- FeSn2 (I4/mcm), (101) surface, 10.2 Å film: DFT (LDA) (remark: not the ground state) computed energy gap 0.00 eV